Simulation summary

HSE06+D3(BJ) run on S on O's site near the interface of amorphous HfO2 on monolayer MoS2, 1.4 Å into the amorphous HfO2 from interface 2, at a site bonded to 3 Hf (remark: one site in one model; one charge is only metastable; includes a wider rearrangement of the stack; this method missed its lab check) finished: (+2/+1) charge transition level above the VBM of monolayer MoS2 = 2.69 eV, E_CBM(monolayer MoS2) − ε(+2/+1) = -0.57 eV, Fermi level above the amorphous HfO2 VBM at which charge states +2 and +1 have equal formation energy = 3.59 eV, trap level (+2/+1) below E_C of a-HfO2 = 1.96 eV
one-shot HSE06 on r²SCAN+rVV10 orbitals and geometries run on substrate-free ultrathin film of anatase-type TiO2 (parent space group I41/amd, (101) orientation, 6 cation layers), 2×1 cell, bare, 1 Mg_Ti + 1 V_O per 39 Å² cell, dopants in the second cation layer (remark: the same calculation in r2SCAN+rVV10 missed its lab check) finished: dopant segregation energy referenced to the mid-film site, negative when segregation is favored = -0.030 eV per Mg
DD-r²SCAN run on carbon (No. 227), Co_C, total magnetization (μB): 2 for q = -1, 3 for q = -2 finished: configuration-coordinate difference ΔQ between the q = -1 and q = -2 equilibrium geometries = 0.77 amu^½ Å, maximum atomic displacement between charge states -1 and -2 = 0.10 Å
r²SCAN+rVV10 run on TiO2 (anatase, 16 f.u.) with V on 1 of the Ti sites and N on 1 of the O sites, minimum-energy configuration among those sampled, fully optimized, Pm symmetry, axes as in undistorted anatase, ordered a ≤ b (remark: not checked against measurements) finished: lattice parameter a = 3.765 Å, b lattice parameter = 3.797 Å, unit-cell edge length c = 9.476 Å, unit-cell volume per formula unit (V/Z) = 33.87 Å3, maximum deviation of the cell angles from 90° = 0.2 °
DD-PBE0 on r²SCAN geometries run on extra Mo atom in amorphous sp²-bonded BN, charge state +1, E_F at midgap, averaged over the lowest-energy site of each cell (remark: not checked against measurements; the glass is a bond-switching model; the glass settled further in some cells) finished: solution energy relative to a free molybdenum atom = -3.10 eV
hybrid DFT (HSE06) run on near-interface O vacancy complexed with 2 H atoms for SiO2 on the polar faces of Al0.25Ga0.75N, d = 1.0 Å into a-SiO2 from the metal-polar (0001) Al0.25Ga0.75N interface (#1) (remark: one site in one model; this method missed its lab check) finished: isotropic part of the 69Ga hyperfine tensor at the atom with the largest spin, charge state +1 = 1557.8 MHz
ωB97M-V/C-PCM//B3LYP-D4 run on Ge–Si bond cleavage in Ge(OH)3-SiH3 (a cluster model of SiGe) by aqueous F⁻ in the presence of NH4⁺, associative reaction path, 1 M etchant as a preformed complex, 3 added explicit waters (remark: this method missed its lab check; ωB97M-V's barriers for Ge and SiGe are far above those from measured etch rates) finished: maximum Gibbs energy rise from the reactants or any minimum to a later transition state at 25 °C = 140.7 kJ mol⁻¹, log10 of the Eyring rate constant per bond (s⁻¹) at 25 °C and 1 M preassociated etchant = -11.9
hybrid DFT (HSE06) run on interstitial H near the interface of SiO2 on Si0.5Ge0.5(001) strained to Si, 0.9 Å into the amorphous SiO2 from interface 2, bonded to 1 O at charge +1, bonded to 1 Si at charge -1 (remark: one site in one model) finished: M_tot (spin) for charge state -1 = 0.00 Bohr magnetons, length of the shortest bond formed by the H atom, with Si, charge state -1 = 1.524 Å, intrinsic atomic orbital charge, H atom, q = -1 = -0.25 e
LDA on PBEsol geometries run on ruthenium aluminide (No. 221), randomly located boron interstitial defects (B_i), c = 11.8/100 per lattice site finished: DOS at E_F = 0.25 states/(eV atom)
rev-vdW-DF2 run on parallel bilayer GaSe-type GaTe, AbbA BccB to AbbA CaaC sliding pathway, site order: bottom to top, uppercase = anion (remark: not checked against measurements) finished: in-plane lattice constant held at the single-layer value = 4.094 Å, electrostatic potential step change (top − bottom, in vacuum) = 101.5 mV, half the magnitude of the change in 2D out-of-plane polarization on switching = 0.449 pC/m, C11 component of the monolayer's 2D stiffness tensor = 59.2 N/m, C12 component of the monolayer's 2D stiffness tensor = 13.0 N/m
transition-state theory on rev-vdW-DF2//r²SCAN+rVV10 run on clean Si(001)-2×1 with its outermost two layers replaced by Ge, reaction SiH3CH3(g) → SiH2CH3* + H* (dissociative adsorption) at the two atoms of one dimer (bare Ge and bare Ge), 2.36 nm² supercell (remark: r2SCAN+rVV10 missed its lab check on barriers; a lower path may exist) finished: log10 k (s⁻¹) for barrier crossing from the adsorbed state, 800 °C = 8.8, log10 k (s⁻¹) for barrier crossing from the adsorbed state, 1000 °C = 9.4
rev-vdW-DF2 with HSE06 band edges run on rhombohedral LAO (No. 167), Cu_i, atoms exchanged with reservoirs of the pure elements (remark: a lower state may be missing; not checked against measurements) finished: defect formation energy E^f for a mid-gap Fermi level = 5.48 eV, q minimizing the formation energy E_f(q) at E_F = E_g/2 above the VBM = 1 e
transition-state theory on HSE06-D3(BJ)//r²SCAN+rVV10 run on fluorine-passivated Si(100)-2×1 surface with one fluorine atom on each dimer atom, etch step (*Si)2(*SiF)SiF + NF3(g) → (*Si)(*SiF)SiF2 + *Si(NF2) (NF3 breaking the Si-Si back bond), cell area 1.18 nm² (remark: r2SCAN+rVV10 missed its lab check on barriers; a lower path may exist; other bonds change too) finished: log10(r/s⁻¹) for barrier crossing per vacant site from the gas at 1 Torr and 25 °C = -10.9, log10(r/s⁻¹) for barrier crossing per vacant site from the gas at 1 Torr and 250 °C = -5.1, log10(r/s⁻¹) for barrier crossing per vacant site from the gas at 1 Torr and 600 °C = -1.8, log₁₀ of the surface reaction rate constant k (s⁻¹) from the adsorbed state at 25 °C = -1.6
r²SCAN ΔSCF on r²SCAN+rVV10 geometries run on bare β-Si3N4 (0001) surface, O atom (bonded to C, and to Si of the surface; one of 2 alike) of intact adsorbed Mo(CO)6, θ = 0.67 nm⁻² (remark: not checked against measurements; the surface is metastable, as it has a lower form; at best metastable, as a reacted form is lower) finished: shift in O 1s binding energy from O bonded to C in gaseous hexacarbonylmolybdenum = -1.74 eV, initial-state part of the O 1s shift (relative to O bonded to C in gaseous hexacarbonylmolybdenum) = -0.84 eV, final-state (screening) part of the O 1s shift (relative to O bonded to C in gaseous hexacarbonylmolybdenum) = -0.90 eV
RPBE//r²SCAN+rVV10 run on bare InN(10-10) surface, reaction N2H4(g) → N2H3* + H* (dissociative adsorption; N2H3 goes to the In atom and H to the N atom) at two top atoms that face each other across a trough (bare In and bare N), 1.61 nm² supercell (remark: r2SCAN+rVV10 missed its lab check on barriers) finished: activation barrier from the adsorbed state = 0.14 eV, ΔE_TS with reactants at infinite separation as reference = -0.89 eV, reverse activation barrier E_a(rev) = 0.66 eV
r²SCAN on HSE06 geometries run on baddeleyite (zirconium dioxide), Ga_Zr–N_O complex, charge +1, spin 1/2, on the O site with 3 Zr at a mean 2.09 Å, about C1 symmetry, nucleus: Zr with 7 O at 2.01 to 2.38 Å and 1 N at 2.95 Å, 2.95 Å from the atom with the most spin (remark: this charge is never the stable one; the isotropic part lacks core polarization; in a test radical the isotropic part was over 25% off the all-electron value) finished: ⁹¹Zr anisotropic hyperfine coupling constant b (A∥ = a + 2b) = -1.82 MHz
rev-vdW-DF2 run on Si2H6 adsorbed on the (110) face of molybdenum already covered with 2.3 cyclopentadienyl ligands per square nanometer, supercell area of 1.75 nm² (remark: an adsorbed state may be short-lived; it may split as it lands) finished: longest intra-adsorbate Si-H bond length = 1.52 Å, Si–Si bond length in the adsorbate = 2.35 Å
r²SCAN with HSE06 band edges run on Ga7AlAs8 (No. 216), Sn_Al, ordered alloy, elemental reference states for all atomic chemical potentials (remark: not checked against measurements) finished: defect formation energy E^f for a mid-gap Fermi level = 1.34 eV, q minimizing the formation energy E_f(q) at E_F = E_g/2 above the VBM = 1 e
r²SCAN+rVV10 run on a free-standing (-111) film of 6 cation layers cut from monoclinic (P21/c) HfO2, 2×1 cell, bare, doped with 2 Y for Hf and 1 O vacancy per 87 Å² cell, dopants in the middle layers (remark: not checked against measurements) finished: mean effective co-ordination number of yttrium = 6.25, average Y bond length = 2.244 Å, average net Bader charge per Y atom = 2.23 e, minimum Y–Y separation = 3.49 Å, min. V_O–Y spacing = 2.00 Å, bond-vector change averaged over bonds far from the dopants = 0.02 Å
PBEsol ΔSCF on r²SCAN+rVV10 geometries run on HfO2(001) (monoclinic, hydroxylated, bridging OH at 7.6 nm⁻²), Ti atom (in C9H21O3Ti; bonded to 3 O, and to 3 O of the surface) of the adsorbed product of the step O-H* + Ti(OiPr)4 → O-Ti(OiPr)3* + iPrOH, θ = 0.95 nm⁻² (remark: its lab check passed, but had no case like this; its calibration, in a metal, may not carry over; the product may have lower forms; less sure for a transition metal in a compound) finished: Ti 2p3/2 BE (vs. E_vac of the adsorbate-free surface, one-point calibration to experiment) = 462.19 eV
ωB97M-V/SMD//B3LYP-D4 with no outer waters run on [Cr(HSO4)(H2O)5]2+ cation in aqueous media, octahedral, quartet, ligand bound by 1 sulfuryl O, protonated at sulfuryl O; ligand, in any protonation state: sulfate finished: Wiberg bond order from Cr to the ligand's sulphuryl O = 0.43, min. Cr–O(aqua) Wiberg bond order (WBO) = 0.34, largest Cr–water Wiberg bond order = 0.38
rev-vdW-DF2 run on hydroxylated α-cristobalite SiO2(101) (single silanols, 4.9 OH/nm²), band of the O-H stretch of weakly hydrogen-bonded OH bonded to Si (the higher in wavenumber of 2 such; 2 modes per cell) at the reacting site before the step O-H* + SiMe2(NMe2)2 → O-SiMe(NMe2)2* + CH4, 1.6 nm² surface cell (remark: not checked against measurements) finished: IR intensity per cell with the field normal to the surface = 5.5 km/mol
ωB97M-V/SMD//B3LYP-D4 run on Si–O bond cleavage in Si(OSiH3)(OH)2-OSiH3 (a cluster model of SiO2) by HF2⁻ in aqueous solution, extra explicit waters: 6, etchant: 1 M, mechanism: associative (remark: this method missed its lab check) finished: electronic energy of the product complex relative to the isolated reactants = -44.2 kJ mol⁻¹
r²SCAN-D4//ωB97X-D3(BJ) run on gas-phase reaction RuClF4 + HCl → RuCl2F3 + HF (remark: the same calculation in ωB97M-V missed its lab check on activation energies; the saddle lies below the separated products) finished: quartet-path enthalpy barrier at 298 K measured from the separated reactants = -50.4 kJ mol⁻¹